Calculated properties

| compound | symmetry | theory | remark | net magnetic moment μ [μB/atom] |
|---|---|---|---|---|
| BiZr | #63 | r2SCAN+rVV10 | - | 0.00 |
| Bi7O48Ru16V | #162 | DFT-r2SCAN | - | 0.00 |
| AgCdGaS3 | #8 | r2SCAN+rVV10 | - | 0.00 |
| Bi7Sb24Se48Tc | #1 | r2SCAN+rVV10 | - | 0.00 |
| delafossite cuprous chromite | - | r2SCAN+U+rVV10 | - | 0.00 |
| Ba2NiO4 | #139 | DFT-r2SCAN | the magnetic order is undecided | 0.11 |
| Hf7ZrO16 | I-4m2 | r2SCAN0 | - | 0.00 |
| AuCo8Ge8Te7 | #1 | DFT-r2SCAN | the magnetic order is undecided | 0.04 |
| Mg56N48Si7Te | #22 | DFT-r2SCAN | - | 0.00 |
| CaF6Mn2 | #162 | r2SCAN+rVV10 | the magnetic order is undecided | 1.11 |
| spinel magnesium orthogermanate | - | DFT-HSE06 | - | 0.00 |
| Ag2GeHgS4 | #7 | r2SCAN+rVV10 | - | 0.00 |